First-principles data

compound  space group  system  method  quadrupole coupling eQVzz/h of ²⁷Al [MHz]  net spin on the atom (in its Voronoi cell) [electrons]
θ-aluminum oxide  -  oxygen divacancy (VO–VO), charge -1, spin 1/2, on the O site with 3 Al at a mean 1.83 Å and the O site with 3 Al at a mean 1.79 Å, about C1 symmetry, nucleus: Al with 6 O at 1.84 to 2.04 Å, 5.28 Å from the atom with the most spin  PBEsol on HSE06 geometries  3.30  0.008
wurtzite AlN  P63mc  Sc on Al's site next to a vacancy of Al, charge -2, spin 1/2, about C1 symmetry, nucleus: Al with 4 N at 1.87 to 1.90 Å, 1.87 Å from the atom with the most spin, the higher in isotropic coupling's size of 2 such  DD-PBE0 on HSE06 geometries  3.87  0.001